DFT results

crystal; space group; system; theory; result
Pb5S2Se3; I4/mmm; -1.5% biaxial strain in the (001) plane; AM05; "energy difference ΔE with respect to the unstrained lattice 6.133 meV atom⁻¹; direction-averaged in-plane stress σip (positive for tension) -2.460 GPa"
SnNa₂GeCl₆; R3; uniaxial [1-100] strain of -1%; PBEsol; "energy difference ΔE with respect to the unstrained lattice 0.092 meV atom⁻¹; uniaxial stress (tension positive) -0.109 GPa"
Si₃GeC₆; Cm; +1.5% (100) biaxial strain, out-of-plane dimension fixed; r2SCAN; "energy difference ΔE with respect to the unstrained lattice 7.392 meV atom⁻¹; direction-averaged in-plane stress σip (positive for tension) 7.509 GPa"
RbKO2; C2/c; +1.5% uniaxial strain along [001]; PET-MAD-S 1.6+D3(BJ) (machine-learned potential); "energy difference ΔE with respect to the unstrained lattice 0.345 meV atom⁻¹; uniaxial stress (tension positive) 0.348 GPa"
hexagonal diamond Si; P63/mmc; +3% biaxial strain in the (10-10) plane, other dimensions held; LDA; "energy difference ΔE with respect to the unstrained lattice 24.91 meV atom⁻¹; direction-averaged in-plane stress σip (positive for tension) 6.256 GPa"
hexagonal zinc telluride; P6₃mc; uniaxial [11-20] strain of +1.5%; r2SCAN; "energy difference ΔE with respect to the unstrained lattice 1.271 meV atom⁻¹; uniaxial stress (tension positive) 0.999 GPa"
La₂RbCsO₄; P-6m2; (0001) in-plane biaxial strain of +1.5%; PBEsol; "energy difference ΔE with respect to the unstrained lattice 5.273 meV atom⁻¹; direction-averaged in-plane stress σip (positive for tension) 2.785 GPa"
MoW₃S₂Se₆; P3m1; (0001) in-plane biaxial strain of +0.75%; PET-OMat-S+D3(BJ) (machine-learned potential); "energy difference ΔE with respect to the unstrained lattice 1.544 meV atom⁻¹; direction-averaged in-plane stress σip (positive for tension) 1.696 GPa"